[RPBE//rev-vdW-DF2] reaction Ru(Me-amd)2(CO)2* → Ru(CH3NC(CH3)NCH2)(Me-amd)(CO)2* + H* on Ru(10-15), Me-amd: N,N'-dimethylacetamidinate (remark: this method puts whole depositions too far uphill): reaction energy (each species adsorbed separately) = -0.15 eV
[rev-vdW-DF2] reaction step from Al(CH3)3* and MoO2I2* to Al(CH3)3I* and MoO2I* on the Mo(110) facet (remark: this method puts whole depositions too far uphill; an adsorbate has partly split; a pose with a barely broken bond is lower; a bond is so stretched that an adsorbate may be little more than its pieces): reaction energy (each species adsorbed separately) = 0.88 eV